Calculated properties

## ilmenite-type MgGeO3 (R-3, rhombohedral), [1-100] axis strained uniaxially by -0.5%
PET-OMAD-S (machine-learned potential) results
energy difference ΔE with respect to the unstrained lattice: 0.216 meV per atom
uniaxial stress (tension positive): -1.406 GPa

## Co2Cu5Ni5 (C2/m, monoclinic), +0.75% biaxial strain parallel to (001)
PET-OMat-S (machine-learned potential) results
energy difference ΔE with respect to the unstrained lattice: 0.723 meV per atom
average in-plane stress (tensile positive): 1.353 GPa

## YAlGeO5 (Pbam, orthorhombic), +1.5% biaxial strain parallel to (010)
r²SCAN results
energy difference ΔE with respect to the unstrained lattice: 4.937 meV per atom
average in-plane stress (tensile positive): 5.145 GPa

## Ag15P4S16Cl3 (I-43d), +1.5% biaxial strain in the (110) plane
r²SCAN+D3(BJ) results
remark: doubtful: the cells may differ in a second way, such as a distortion that only some of them made, so their differences needn't come from the stated change
energy difference ΔE with respect to the unstrained lattice: -1.267 meV per atom
average in-plane stress (tensile positive): 0.566 GPa

## BiAs7S12 (Pm), -0.8% biaxial strain in the (010) plane
rVV10 results
energy difference ΔE with respect to the unstrained lattice: 0.434 meV per atom
average in-plane stress (tensile positive): -0.381 GPa

## InGa4AlN6 (P3, trigonal), ε = -1.5% along [0001], all other strain components zero
r²SCAN+D3(BJ) results
energy difference ΔE with respect to the unstrained lattice: 3.258 meV per atom
uniaxial stress (tension positive): -5.671 GPa

## trigonal BaSi2 (P-3m1), -1% uniaxial strain along [1-100]
CHGNet 0.3.0 (machine-learned potential) results
energy difference ΔE with respect to the unstrained lattice: 0.165 meV per atom
uniaxial stress (tension positive): -0.197 GPa

## LaMnSiN (P4/nmm, tetragonal), [001] axis strained uniaxially by -2.4%
PET-OMat-S (machine-learned potential) results
energy difference ΔE with respect to the unstrained lattice: 5.580 meV per atom
uniaxial stress (tension positive): -4.746 GPa

## SiC2N4 (Pn-3m, cubic), +2% biaxial strain parallel to (001)
PBEsol+D3(BJ) results
energy difference ΔE with respect to the unstrained lattice: -0.489 meV per atom
average in-plane stress (tensile positive): -0.234 GPa

## Pd2CuIn (P4/mmm, tetragonal), under biaxial strain of +2% in the (110) plane, other dimensions fixed
PET-OMat-S (machine-learned potential) results
energy difference ΔE with respect to the unstrained lattice: 11.24 meV per atom
average in-plane stress (tensile positive): 5.440 GPa

## InAl4N2P3 (R3m, rhombohedral), -1% biaxial strain parallel to (0001)
GGA-PBEsol results
energy difference ΔE with respect to the unstrained lattice: 2.281 meV per atom
average in-plane stress (tensile positive): -2.079 GPa

## InGa6As3Sb4 (R3m, rhombohedral), -2% biaxial strain parallel to (0001)
r²SCAN results
energy difference ΔE with respect to the unstrained lattice: 9.238 meV per atom
average in-plane stress (tensile positive): -2.735 GPa

## Cu4Ag2Al9 (C2/m, monoclinic), ε = +1.5% along [010], all other strain components zero
CHGNet 0.3.0 (machine-learned potential) results
energy difference ΔE with respect to the unstrained lattice: 1.302 meV per atom
uniaxial stress (tension positive): 1.787 GPa

## stannite Cu2HgGeS4 (I-42m, tetragonal), under biaxial strain of -3% in the (110) plane, other dimensions fixed
MACE-MPA-0+D3(BJ) (machine-learned potential) results
energy difference ΔE with respect to the unstrained lattice: 19.47 meV per atom
average in-plane stress (tensile positive): -5.684 GPa

## trirutile Ta2VO6, -1% biaxial strain parallel to (100)
MACE-MPA-0 (machine-learned potential) results
remark: not the ground state
energy difference ΔE with respect to the unstrained lattice: 1.662 meV per atom
average in-plane stress (tensile positive): -2.203 GPa

## AuAsS (Pca21, orthorhombic), +1.5% biaxial strain parallel to (001)
rev-vdW-DF2 results
energy difference ΔE with respect to the unstrained lattice: 3.068 meV per atom
average in-plane stress (tensile positive): 1.518 GPa

## In2Al4P3Sb3 (P3m1, trigonal), -3% biaxial strain parallel to (0001)
PET-MAD-S 1.6 (machine-learned potential) results
energy difference ΔE with respect to the unstrained lattice: 18.47 meV per atom
average in-plane stress (tensile positive): -3.859 GPa

## UCo5Si3 (P4/mmm), +2.25% biaxial strain in the (001) plane, other dimensions held
MACE-MPA-0 (machine-learned potential) results
energy difference ΔE with respect to the unstrained lattice: 13.57 meV per atom
average in-plane stress (tensile positive): 7.185 GPa

## Zr2TiSn2Se10 (P3m1, trigonal), [1-100] axis strained uniaxially by -0.8%
PET-MAD-S 1.6+D3(BJ) (machine-learned potential) results
energy difference ΔE with respect to the unstrained lattice: 0.478 meV per atom
uniaxial stress (tension positive): -0.813 GPa

## PdN2F14 (I4/m, tetragonal), +1.5% biaxial strain parallel to (001)
DFT-LDA results
energy difference ΔE with respect to the unstrained lattice: 0.431 meV per atom
average in-plane stress (tensile positive): 0.456 GPa

## Ag3Zn6Ga2BO12 (I222, orthorhombic), +2.25% biaxial strain parallel to (010)
SOGGA11 results
energy difference ΔE with respect to the unstrained lattice: 3.088 meV per atom
average in-plane stress (tensile positive): 1.885 GPa

## Bi3As5Te6 (Pm, monoclinic), +1% biaxial strain parallel to (001)
MACE-MPA-0+D3(BJ) (machine-learned potential) results
energy difference ΔE with respect to the unstrained lattice: 0.924 meV per atom
average in-plane stress (tensile positive): 0.527 GPa

## GeSb2Te4 (R-3m, rhombohedral), +1.5% biaxial strain parallel to (0001)
PET-OMat-S (machine-learned potential) results
energy difference ΔE with respect to the unstrained lattice: 1.484 meV per atom
average in-plane stress (tensile positive): 0.579 GPa

## NbCoCu4 (F-43m), +1.5% biaxial strain in the (001) plane
HSEsol results
energy difference ΔE with respect to the unstrained lattice: 5.509 meV per atom
average in-plane stress (tensile positive): 4.795 GPa

## Ir7RhNi2 (P3m1, trigonal), [0001] axis strained uniaxially by +3%
r²SCAN results
remark: doubtful
energy difference ΔE with respect to the unstrained lattice: 14.20 meV per atom

## Sn3S2Te4 (P3m1, trigonal), [11-20] axis strained uniaxially by +1.5%
r²SCAN+D3(BJ) results
remark: doubtful
energy difference ΔE with respect to the unstrained lattice: 1.166 meV per atom

## SiSe2 (P-3m1, trigonal), [11-20] axis strained uniaxially by -1%
MACE-MPA-0+D3(BJ) (machine-learned potential) results
energy difference ΔE with respect to the unstrained lattice: 0.861 meV per atom
uniaxial stress (tension positive): -1.345 GPa

## Al5Ga3N8 (C222, orthorhombic), [100] axis strained uniaxially by -0.75%
GGA-PBEsol results
energy difference ΔE with respect to the unstrained lattice: 0.779 meV per atom
uniaxial stress (tension positive): -3.693 GPa

## Pb4HgTe5 (I4/mmm, tetragonal), -1% biaxial strain parallel to (001)
PET-MAD-S 1.6 (machine-learned potential) results
energy difference ΔE with respect to the unstrained lattice: 2.269 meV per atom
average in-plane stress (tensile positive): -1.100 GPa

## Pd8TeSe (C2, monoclinic), under biaxial strain of +2% in the (001) plane, other dimensions fixed
PET-MAD-S 1.6 (machine-learned potential) results
energy difference ΔE with respect to the unstrained lattice: 11.52 meV per atom
average in-plane stress (tensile positive): 5.432 GPa

## Mo2Cr2C3 (C2/m, monoclinic), [010] axis strained uniaxially by -1.5%
SevenNet-l3i5 (machine-learned potential) results
energy difference ΔE with respect to the unstrained lattice: 1.168 meV per atom
uniaxial stress (tension positive): -2.317 GPa

## B7N4P3 (I-4m2), +1% uniaxial strain along [100]
PET-MAD-S 1.6 (machine-learned potential) results
energy difference ΔE with respect to the unstrained lattice: 1.189 meV per atom
uniaxial stress (tension positive): 4.539 GPa